DFT results

Formula, Symmetry, Case, Method, Result
Al2B3N5, R3m, -, HSE06+D3(BJ), computed widest gap near the Fermi level 4.067 eV; computed gap between filled and empty levels 4.067 eV
trigonal ordered GaTe₀.₅Se₀.₅, P3m1, -, PBE+D3(BJ), hole mass (harmonic mean over directions) 0.121 m_e; shear modulus (Hill average) 18.76 GPa; Young's modulus (Hill average) 46.44 GPa; elastic constant C11 80.90 GPa; elastic constant C12 22.32 GPa
Ta2NbSi6, C222, "Zr substituting for Nb, 1 in 4", GGA-PBEsol, density of states within about 0.4 eV of the Fermi level 0.305 states/eV per atom
rhombohedral Ti₄C₃, R-3m, "Si(C) center (6-fold site), site fraction 1/12", MACE-MPA-0 (machine-learned potential), substitution energy 1.05 eV
anhydrite (calcium sulfate), Cmcm, "(1 0 0) slab, 10.5 Å thick layer", DFT-LDA, ionization potential 7.73 eV
cubic Ba₂ZrTiO₆, Fm-3m, "neutral Baᵢ center, 30-atom supercell, elemental reference states", MACE-MPA-0 (machine-learned potential), defect formation energy 9.67 eV
monoclinic TiTaNbAl₉, Cm, -, GGA-PBEsol, density of states within about 0.4 eV of the Fermi level 0.273 states/eV per atom; energy of mixing from TiNb2Al9 and TiTa2Al9 in the C2/m structure -0.377 meV/atom
Cs2ClBr, P4/mmm, "neutral Cl vacancy, under +1.2% of biaxial strain in the (001) plane, 32-atom cell", GGA-PBE, net spin moment of the cell 1 μB; largest spin moment on one atom 0.137 μB